With r2SCAN, we obtain for Al₂InAs₃ (Imm2) an average electron effective mass of 0.10 m0. Calculations on C₁₆H₁₀ZnN₄O₂ (P1̄) with r2SCAN+D3(BJ) (remark: doubtful) yield an average electron effective mass of 6.32 m0. Experiment gives SiO2 (amorphous) an electron mass of 0.5 m_e (film, tunnelling effective mass, thermally grown thin oxide, Fowler-Nordheim tunnelling). Calculations on beta-tridymite silica (P6₃/mmc) (shear strain of +2.25% between the [112̄0] and [0001] directions) with r2SCAN yield an average electron effective mass of 0.60 m0. Calculations on B2S2O9 (C2) with r2SCAN+D3(BJ) yield an average electron effective mass of 0.64 m0. With mBJ, we obtain for SnGa₂ZnO₆ (R3) an average electron effective mass of 0.31 m0. Calculations on Ga₆InP₃As₄ (R3m) (+1% (0001) biaxial strain) with PBEsol yield an average electron effective mass of 0.05 m0. With PBEsol, we obtain for NaCsO₂ (C2/c) an average electron effective mass of 0.78 m0. With PBEsol, we obtain for Sn₂YLaSb₂O₁₂ (P31m) (+1.5% (0001) biaxial strain) an average electron effective mass of 0.49 m0. With LDA, we obtain for Al₅InSb₆ (Pm) (-0.5% (001) biaxial strain) (remark: doubtful: the result may have an error that comes from the set-up or the analysis) an average electron effective mass of 0.15 m0. Calculations on SnAsSe (Pnna) with r2SCAN+rVV10 (remark: doubtful) yield an average electron effective mass of 0.42 m0. Calculations on WY₆O₁₂ (R3̄) (uniaxial strain ε = +2% along [0001]) with PBEsol yield an average electron effective mass of 4.99 m0. With r2SCAN+rVV10, we obtain for GaBi₃S₃Te₃ (Pm) an average electron effective mass of 0.28 m0. With LMBJ, we obtain for BaMg2P2 (I4/mmm) an average electron effective mass of 0.35 m0. Calculations on scandium oxyfluoride (Pmmn) with TPSS (remark: doubtful) yield an average electron effective mass of 1.84 m0. With PBEsol, we obtain for HfPbSiO₅ (C2/c) (+1.5% (100) biaxial strain) (remark: doubtful) an average electron effective mass of 1.42 m0. With PBEsol, we obtain for Y2ScGaN4 (Pmm2) an average electron effective mass of 0.21 m0. Calculations on K₄Cs₂I₅Br (Amm2) with r2SCAN yield an average electron effective mass of 0.37 m0. Calculations on PdCs₂H₆ (Fm3̄m) with LDA yield an average electron effective mass of 1.02 m0. Calculations on C₄H₁₁NO₂Se (Pmn2₁) with r2SCAN+rVV10 yield an average electron effective mass of 1.00 m0. With SCAN, we obtain for cubic cesium lead chloride (Pm3̄m) (-3% biaxial strain in (001), no Poisson relaxation) an average electron effective mass of 0.25 m0. Calculations on GaInS₃ (R3m) with r2SCAN+D3(BJ) yield an average electron effective mass of 0.27 m0. With r2SCAN, we obtain for C4H5N3O2 (P1) (-1% uniaxial strain along [010]) (remark: doubtful) an average electron effective mass of 2.78 m0. With TASK, we obtain for HfAl₂PbO₆ (Amm2) (remark: doubtful) an average electron effective mass of 1.00 m0. Calculations on Ag₃SO₄F (P4̄3m) (-1.2% (001) biaxial strain) with HSE06 yield an average electron effective mass of 0.45 m0. With AM05, we obtain for indium vanadate (Cmcm) an average electron effective mass of 2.13 m0. With PBEsol, we obtain for BeAs₂ (C2/c) (-1.6% (001) biaxial strain) (remark: doubtful: the gap is so narrow that the bands may be inverted) an average electron effective mass of 0.38 m0. Calculations on LuCd₂SbO₆ (C2/m) with PBEsol yield an average electron effective mass of 0.23 m0. With r2SCAN+D3(BJ), we obtain for C22H14N2 (P21/c) (at 4 GPa) an average electron effective mass of 1.14 m0. With HISS, we obtain for BeSe (P63/mmc) (at 4 GPa) an average electron effective mass of 0.37 m0. With vdW-DF2, we obtain for NaKRbP (P6₃mc) (remark: doubtful: the gap is so narrow that the bands may be inverted) an average electron effective mass of 0.11 m0. With HSE06, we obtain for CaGe₂S₃ (I4/mmm) (in the CaSn₂S₃ lattice) an average electron effective mass of 0.22 m0. Calculations on RhAuSe₂ (P6₃/mmc) with LAK yield an average electron effective mass of 0.33 m0.